Computed values

one Cl atom on free-standing graphene with a divacancy whose 4 rim atoms each carry one H | transition-state theory on RPBE-D3(0) on r2SCAN+rVV10 geometries (remark: not checked against measurements; the atom probably desorbs more easily than it passes; rough, by a factor of ten or more; no tunnelling) | log10 k (k in s⁻¹) for crossing the sheet's penetration barrier at 25 °C, starting from the landing site -51.4 | log10 k (k in s⁻¹) for crossing the sheet's penetration barrier at 400 °C, starting from the landing site -16.1